formula, case, theory, remark, mean energy of the majority-spin V d level in the conduction band above the valence band edge [eV], bottom of the majority-spin vanadium d band within the conduction band above the valence-band edge [eV], "upper edge of the majority-spin V d band in the conduction band, above the VBM [eV]", "occupancy of the V d level in the conduction band, majority spin [%]", localization on V of the majority-spin V d level in the CB [%]
"V-substituted 4H-SiC (P63mc, dopant concentration 7.6×10²⁰ cm⁻³, 1.56% of Si positions)", "periodic array of neutral dopants, site beside 4 C (quasi-cubic), at the undoped r2SCAN lattice, site symmetry m, no spin-orbit coupling", DFT-r2SCAN, "not checked against measurements; another form is close in energy, and other methods may prefer it", 2.83, 2.46, 3.58, 0.0, 51